First-principles data

According to transition-state theory with Eckart tunneling on CCSD(T)//ωB97X-D3(BJ), gas-phase ligand exchange between HfF$_{4}$ and BCl$_{3}$ to form HfClF$_{3}$ and BCl$_{2}$F (remark: not checked against measurements; overstated, as the saddle lies below the reactants; its basis overbinds saddles with such heavy atoms, so the barrier is probably too low) has a log10 rate constant (cm3 molecule-1 s-1, 100 °C, high-P limit) of -12.2, a log10 rate constant (cm3 molecule-1 s-1, 200 °C, high-P limit) of -12.5, a log10 rate constant (cm3 molecule-1 s-1, 300 °C, high-P limit) of -12.7 and a log10 rate constant (cm3 molecule-1 s-1, 400 °C, high-P limit) of -12.8. At the r2SCAN+rVV10 level, the ligand transfer F* + SiCl2(CH3)2 → Cl* + SiFCl(CH3)2, which hands Cl to a top Zn atom (originally bonded to 5 F) on (110) ZnF$_{2}$ (surface area of 1.65 nm² per cell) (remark: not checked against measurements) shows a ΔE$_{min}$ of the bound states found relative to the separated reactants of -1.99 eV and a ΔE from the most strongly bound state found to the isolated products of 1.27 eV. At the HSE06 level, Mg on Zr's site next to Si on Zr's site in monoclinic ZrO2 [P21/c] (charge -1, spin 1/2, about C1 symmetry, nucleus: O with 1 Si at 1.60 Å, 1 Zr at 2.10 Å and 1 Mg at 2.18 Å, 2.7 Å from the atom with the most spin) (remark: this charge is never the stable one) shows an isotropic ¹⁷O hyperfine constant A$_{iso}$ of -5.55 MHz, an anisotropic ¹⁷O hyperfine coupling constant b (A∥ = a + 2b) of -5.03 MHz, an e²qQ/h for ¹⁷O of -3.07 MHz, an asymmetry parameter of the electric-field-gradient (EFG) tensor of 0.64, a spin-up minus spin-down electron count in the atom's Voronoi cell of 0.026 electrons and a s-projected spin magnetization within the atom's PAW sphere of 0.001 electrons. At the rev-vdW-DF2 level, WF$_{6}$ on clean RuO$_{2}$(110) (molecular adsorption, coverage 0.85 nm⁻²) (remark: the same calculation in r2SCAN+rVV10 missed its lab check; partly dissociated, with a bond stretched by over 18%) shows an adsorption energy, defined as E(adsorbate/surface) − E(surface) − E(free adsorbate) of -1.17 eV. According to HSE06-D3(BJ)//r2SCAN+rVV10, the ligand transfer F* + HCl → Cl* + HF, which hands Cl to a top In atom (originally bonded to 6 F) on InF3(01-12) (1.17 nm² cell) (remark: not checked against measurements) has a ΔE$_{min}$ of the bound states found relative to the separated reactants of -1.49 eV and a ΔE from the most strongly bound state found to the isolated products of 1.05 eV. At the rev-vdW-DF2 on r2SCAN+rVV10 geometries level, the reaction Si-C + HCl → Si-Cl + H-C of one molecule with one Si-C bond in SiOCN (amorphous, 11 at% H, model formula Si$_{40}$O$_{40}$N$_{18}$C$_{10}$H$_{14}$) (at the bond giving the lowest saddle point located) (remark: barely checked against measurements; the glass is a bond-switching model; probably about 0.2 eV too low, to judge by coupled cluster on molecules; a higher saddle may lie on the way) shows an activation energy relative to the molecule's lowest-energy state next to the bond of 0.86 eV. According to PBEsol ΔSCF on r2SCAN+rVV10 geometries, a surface Hf atom (bonded to 5 O and N, and to F of the adsorbate; 1.3 Å below the adsorbate-free surface's top heavy atom) beside reacted F2 (split into F (on N) and F (on Hf)) on HfO$_{2}$(001) (monoclinic, aminated, 3.8 bridging NH$_{2}$ + 3.8 bridging OH per nm²) (adsorbate coverage of 0.95 per nm²) (remark: its lab check passed, but had no case like this; the surface is metastable, as it has a lower form; other products may be lower; less sure for a transition metal in a compound) has a Hf 4f7/2 binding energy shift relative to the substrate peak of 0.08 eV. At the ωB97X-D3(BJ) level, the transition state for the gas-phase ligand-exchange reaction Co(CH$_{2}$CHCH$_{2}$)(CO)$_{3}$ + TiCl$_{4}$ → CoCl(CO)$_{3}$ + Ti(CH$_{2}$CHCH$_{2}$)Cl$_{3}$ (step 1 of the 2-step triplet mechanism) shows a r_Ti–C (bond formed during the reaction) of 3.53 angstrom and a Mayer bond order of the new Ti–C bond made by the reaction of 0.06. According to RPBE//rev-vdW-DF2, OH adsorbed on Ir(211) precovered with 1.6 acac per nm² (1.82 nm² cell, acac: acetylacetonate) (remark: the same calculation in rev-vdW-DF2 missed its lab check on clean surfaces; the layer has a lower arrangement that the search missed; the search may have missed a lower arrangement of the layer; the clean surface's cell may differ in width) has a change in adsorption energy relative to the clean surface (positive = weaker binding) of 0.09 eV. According to RPBE//r2SCAN+rVV10, the reaction Ga(CH3)3(g) → Ga(CH3)2* + CH3* (dissociative adsorption; Ga(CH3)2 goes to the Ge rest atom and CH3 to the Ge adatom) at an adatom and the nearest rest atom (bare Ge and bare Ge) on clean Ge(111)-(2×2) adatom reconstruction (A = 1.66 nm² per surface cell) (remark: r2SCAN+rVV10 missed its lab check on barriers) has an activation barrier from the adsorbed state of 0.45 eV, an E$_{TS}$ − E(separated reactants) of 0.53 eV, a reverse barrier of 1.02 eV and a maximum uphill energy along the reaction pathway, from any state to any later one of 0.53 eV. At the HSE06 ΔSCF on r2SCAN+rVV10 geometries level, a C atom (bonded to 2 F and C, and to N of the surface; one of 2 alike) of intact adsorbed hexafluorobutadiene on bare GaN(10$\bar{1}$0) surface (adsorbate coverage of 1.01 per nm²) (remark: not checked against measurements) shows a C 1s BE shift (reference: C attached to C and 2 F in C$_{4}$F$_{6}$ vapor) of -1.61 eV. According to PBEsol on HSE06 geometries, substitutional B on the C site adjacent to substitutional As on the Si site in 4H-SiC (4H polytype, charge +1, spin 1/2, on the quasi-cubic site of C and the quasi-cubic site of Si, about C1 symmetry, nucleus: Si with 3 C at 1.87 to 1.91 Å and 1 B at 1.98 Å, 1.98 Å from the atom with the most spin) (remark: probably depends on the cell's size) has a spin-up minus spin-down electron count in the atom's Voronoi cell of 0.037 electrons. At the collision theory for hard spheres 5 Å across level, the gas-phase abstraction Rh(EtCp)(chd) + F → Rh(cyclo[CH2CHCHCHCHCH])(EtCp) + HF (chd: 1,3-cyclohexadiene) (remark: not checked against measurements; no saddle was found, and the real rate may be far lower) shows an upper bound on log10 k$_{HPL}$ at 100 °C (k in cm³/molecule/s) of -9.3, an upper bound on log10 k$_{HPL}$ at 200 °C (k in cm³/molecule/s) of -9.2, an upper bound on log10 k$_{HPL}$ at 300 °C (k in cm³/molecule/s) of -9.2 and an upper bound on log10 k$_{HPL}$ at 400 °C (k in cm³/molecule/s) of -9.2. According to PBEsol on r2SCAN+rVV10 geometries, Si_Hf–V_O pair at the 180° (100) DW in polar o-phase HfO$_{2}$ (Pca2_1) (tetragonal-reversed, polar-in-register wall, charge 0, positions (0, 0, 0) and (0.25, -0.25, 0.25) of the non-polar parent unit cell, 3-fold coordinated O, one defect every 51 Å² of wall, wall advancing by O crossing the cation plane) (remark: not checked against measurements) has an intrinsic domain-wall motion barrier (no defect) for the same wall area of 0.103 eV. According to r2SCAN, fluorine incorporated in place of oxygen in an amorphous oxide of In, Ga and Zn in the atomic ratio 3:2:1 (oxygen site, original nearest neighbors: Ga 1.84 Å, In 2.08 Å, In 2.11 Å) (remark: a learned potential made the glass; not checked against measurements; one site in one model) has a Fermi level, counted upwards from the conduction band minimum, at which the ion takes two electrons and parts into a neutral O vacancy and a distant ion (charge +1) of 0.88 eV. According to r2SCAN + T-matrix and Boltzmann transport, substitutional Cr on the Mg site in B1 MgO (charge q = 0, 2S = 4, n$_{def}$ = 1×10²⁰ cm⁻³) (remark: this method missed its lab check; leaves out scattering by the defect's spin or reorientation) has an average defect scattering rate of 2 THz phonons from the force-constant difference alone of 720 ns⁻¹, an average defect scattering rate of 3 THz phonons from the force-constant difference alone of 170 ns⁻¹, an average defect scattering rate of 4 THz phonons from the force-constant difference alone of 100 ns⁻¹, an average defect scattering rate of 6 THz phonons from the force-constant difference alone of 54 ns⁻¹, an average defect scattering rate of 8 THz phonons from the force-constant difference alone of 32 ns⁻¹ and an average defect scattering rate of 12 THz phonons from the force-constant difference alone of 72 ns⁻¹. According to B3LYP-D4/C-PCM, the second intermediate in the aqueous cleavage of the Si-N bond of SiF2-NH in the ring SiF2NH(SiH2NH) (a cluster model of silicon nitride) by H3PO4 (3 further explicit waters, etchant at 1 mol/L, associative path; at this point: adduct) has a distance between the central Si and the leaving N of 2.069 angstrom, a length of the new Si-O bond of 1.657 angstrom and an angle θ between the newly formed bond and the bond to the leaving group (LG) of 88 °. At the r2SCAN+rVV10 level, the reaction La* + 3 Cl* + 3 HI(g) → La vacancy + LaI3(g) + 3 HCl(g) at a top La atom (originally bonded to 8 Cl) on (10$\bar{1}$0) LaCl$_{3}$ (surface area of 1.96 nm² per cell) (remark: this method missed its lab check on which materials etch) shows an overall reaction energy per removed atom of 5.00 eV. At the DLPNO-CCSD(T)/CBS//B3LYP-D4 plus ωB97M-V/SMD solvation level, aqueous-phase Si–O bond cleavage by H2O in a Si(CH$_{3}$)(OH)$_{2}$-OH cluster model of low-k organosilicate glass (model with 3 extra explicit waters, reacting associatively in pure water) (remark: this method missed its lab check; the change with temperature is unreliable) shows a log10 of the pseudo-first-order Eyring rate constant per bond in s⁻¹ at 80 °C in pure water of -6.8 and a log10 of the pseudo-first-order Eyring rate constant per bond in s⁻¹ at 160 °C in pure water of -5.0. At the PBEsol level, diffusion of the interstitial O along the (103)[010] symmetric tilt grain boundary in C11b WSi2 (remark: not checked against measurements) shows a migration energy along [010] of 0.59 eV, a migration energy along [$\bar{3}$01] of 1.87 eV, a migration barrier along the easiest direction, referenced to bulk of -0.38 eV and a migration barrier in the easiest direction minus the bulk's, plus the segregation energy of -1.67 eV. At the r2SCAN level, substitutional S on the N site adjacent to substitutional Ge on the Al site in wurtzite AlN [P6$_{3}$mc] (charge 0, atom: Ge with 3 N at 2.00 Å, 2 Al at 2.47 to 2.48 Å and 1 S at 2.49 Å, part of the defect) shows a Ge Bader charge q (ground state) of 0.85 e. At the BEEF-vdW on rev-vdW-DF2 geometries level, an ordered monolayer of the sulfonic acid C10H5F17O3S (R-SO3H → RSO3* + H*, R = 1H,1H,2H,2H-perfluorodecyl, H* on a surface anion) on bare wurtzite ZnO(10$\bar{1}$0) (grafting density 1.99 molecules/nm², 1 per simulation cell) (remark: not checked against measurements) shows a per-molecule reaction energy ΔE$_{r}$ (from the uncoated surface and gaseous reactant, ΔE$_{r}$ < 0 favorable) of -3.37 eV. At the HSE06 level, interstitial Co in HfZrO4 [Cmmm] shows a shortest Co–O bond length, q = +4 of 1.80 angstrom, a shortest Co–O bond length, q = +3 of 1.86 angstrom, a shortest Co–O bond length, q = +2 of 1.92 angstrom, a shortest Co–O bond length, q = +1 of 2.00 angstrom and a shortest Co–O bond length, q = -1 of 1.90 angstrom. At the PBE0-D3(BJ)//ωB97X-D3(BJ) level, the gas-phase dissociative ionization e⁻ + Hf(OMe)4(PMe3) → Hf(OMe)4⁺ + PMe3 + 2 e⁻ (remark: not checked against measurements) shows a thermodynamic threshold (T = 0 K) of 9.47 eV.